Calculated properties

| crystal | space group | system | functional | result |
|---|---|---|---|---|
| wurtzite aluminum nitride | No. 186 | Ti-for-Al substitution, charge -1, spin 1, about C3v symmetry, nucleus: N with 4 Al at 1.89 Å, 4.26 Å from the atom with the most spin, mean of 6 alike | HSE | a$_{iso}$(¹⁴N) 0.41 MHz; nitrogen-14 anisotropic hyperfine parameter (A∥ − a)/2 0.07 MHz; ¹⁴N nuclear quadrupole coupling constant -0.18 MHz; asymmetry parameter η 0.27; Voronoi spin population of the atom 0.001 electrons |
| wurtzite gallium nitride | - | Mn-for-Ga substitution next to a Li interstitial, charge 0, spin 5/2, about Cs symmetry, nucleus: N with 1 Li at 1.94 Å, 3 Ga at 1.94 to 1.95 Å and 1 Mn at 2.15 Å, 2.15 Å from the atom with the most spin | DD-PBE0 on HSE06 geometries | a$_{iso}$(¹⁴N) 2.72 MHz; nitrogen-14 anisotropic hyperfine parameter (A∥ − a)/2 0.41 MHz; ¹⁴N nuclear quadrupole coupling constant -1.32 MHz; Voronoi spin population of the atom 0.063 electrons |